Calculated properties

transition-state theory on rev-vdW-DF2//r2SCAN+rVV10 predicts that diethylzinc adsorbed on a full inhibitor layer of (dimethylamino)trimethylsilane (bound by SiMe3(NMe2) + H* → SiC3H9* + C2H7N; 2.8 per nm²) on amorphous SiO2 with 4.1 OH per nm² (1.45 nm² cell, gas at 10 Pa) (remark: not checked against measurements; one patch of a glass that a learned potential made; the slab has a lower form; with estimated vibrations) has a log10(θ) at adsorption-desorption equilibrium for the intact molecule, 250 °C, reactions ignored of -9.4.
ωB97M-V//ωB97X-D3(BJ) gives gaseous As(CF3) (name: (trifluoromethyl)arsenic) an arsenic 4p content of the orbital vacated by vertical electron removal of 94 % and a √⟨r²⟩ of the orbital emptied upon vertical ionization of 1.5 Å.
DFT-r2SCAN predicts that an In atom (bonded to 5 O; to 6 O without the defect; 2.42 Å from the defect) at an O vacancy (charge 0; the missing O was bonded to 1 In, 1 Ga and 1 Zn; nearest metals Ga at 1.4 Å, Zn at 1.6 Å, In at 2.4 Å, Ga at 3.1 Å and In at 3.4 Å) in amorphous indium gallium zinc oxide with an atomic ratio of In:Ga:Zn = 1:3:2 (remark: such values missed their lab check, which had only other elements; a learned potential made the glass) has a quadrupole coupling constant C_Q of ¹¹⁵In of -252 MHz and a η (EFG) of 0.81.
DFT-HSE06 gives wurtzite-structure AlN containing 12.5 at.% magnesium and 12.5 at.% hafnium relative to total cations (zero pressure, one Al₃₆Mg₆Hf₆N₄₈ SQS) (remark: the same calculation in r2SCAN+rVV10 missed its lab check) a squared thickness-mode coupling factor k_t² of 19.0 %.
CCSD(T)//ωB97X-D3(BJ) predicts that the gas-phase dissociative electron attachment e⁻ + InMe2(OH) → InMe(OH)⁻ + CH3 (remark: not checked against measurements) has a thermodynamic threshold (T = 0 K) of 0.94 eV.
PBEsol + Boltzmann transport with a constant mean free path gives YAg₂In (Fm-3m) (crystal structure from r2SCAN) (remark: not checked against measurements) a Δρ⊥/ρ0 (orbital, averaged over three axes, Bλ = 100 T·nm) of 1.5 %, a Δρ⊥/ρ0 (orbital, averaged over three axes, Bλ = 1000 T·nm) of 53 %, a longitudinal orbital MR (three-axis average, field × mean free path = 100 T nm) of 0.85 % and a longitudinal orbital MR (three-axis average, field × mean free path = 1000 T nm) of 14 %.
ωB97M-V/SMD//B3LYP-D4 predicts that the first intermediate in the aqueous cleavage of the Si-Sn bond of SiH3-SnH3 (a cluster model of SiGeSn) by OH⁻ (3 further explicit waters, etchant at 1 mol/L, associative path; at this point: adduct) has a Wiberg bond index of the Si–Sn bond to the leaving group of 0.91, an IAO partial charge of the central Si of 0.52 e, an IAO atomic charge on the departing Sn atom of 0.40 e and a Wiberg index of the Si–O bond just formed of 0.36.
DFT-r2SCAN gives an In atom (neighbours O at 2.08, 2.11, 2.21, 2.23 and 2.43 Å; H at 1.87 Å; nearest metal In at 3.11 Å; 1.87 Å from the defect) at interstitial H (charge -1; as H on metal; nearest metals In at 1.9 Å, In at 2.2 Å, In at 2.6 Å, In at 3.2 Å and In at 3.3 Å) in amorphous indium gallium zinc oxide with an atomic ratio of In:Ga:Zn = 10:1:1 (remark: such values missed their lab check, which had only other elements; a learned potential made the glass; usually not the lowest form at this charge) a quadrupole coupling constant C_Q of ¹¹⁵In of 364 MHz and a η (EFG) of 0.55.
B2GP-PLYP-D3(BJ)//ωB97X-D3(BJ) gives the gas-phase dissociative electron attachment e⁻ + HfCpMe3 → HfMe3⁻ + Cp (remark: not checked against measurements) a thermodynamic threshold (T = 0 K) of 4.36 eV.
scalar-relativistic Hartree-Fock predicts that an isolated N⁰–Si⁰ atom pair (collision: head-on, energy: CM frame, electronic state: lowest found) (remark: not checked against measurements) has a classical turning point at 1000 eV of 0.3058 Å.
ωB97M-V/SMD//B3LYP-D4 with no outer waters predicts that the dication [Ru(C₃H₆NO₃)(H₂O)₄]²⁺ in water (octahedral, doublet, ligand bound by 1 amine N and 1 carboxyl O, protonated at alcohol O; ligand, in any protonation state: L-serinate) has a HOMO energy of -9.999 eV, a lowest unoccupied molecular orbital (LUMO) energy (state may be diffuse) of -1.274 eV, a ΔG_solv (implicit solvent) of -973.8 kJ/mol and a μ (center-of-mass origin) of 17.92 D.
ωB97M-V//ωB97X-D3(BJ) predicts that the gas-phase reaction e + RuCl₂(CO)₂ → RuCl(CO)₂ + Cl⁺ + 2e (remark: not checked against measurements) has a thermodynamic threshold (T = 0 K) of 15.80 eV.